{"compound": "CrO4Ti", "space_group": "Cmmm", "system": "Fe_{Cr} center, 1-in-4 replacement", "method": "GGA-PBE", "electronic DOS in a window of about ±0.4 eV centered on the Fermi energy [states/eV per atom]": 0.403, "degree of spin polarisation around E_F [%]": 36.35, "total spin moment m_s of the cell [μB]": 8.261, "max. atomic spin moment m_s [μB]": 2.080}
{"compound": "CsRb3Cl4", "space_group": "Im-3m", "method": "GGA-PBEsol", "volume [Å^3/atom]": 30.7}
{"compound": "PPbTe3", "space_group": "R-3", "system": "sheet, 1-layer-thick film", "method": "HSE06@PBE", "calculated energy gap [eV]": 1.58}
{"compound": "BiI2LaO2", "system": "As_{Bi} center in a sheet, 1-in-4 replacement", "method": "GGA-PBEsol", "remark": "doubtful: it includes the strain energy of another functional's geometry", "substitution energy E_sub [eV]": 1.10}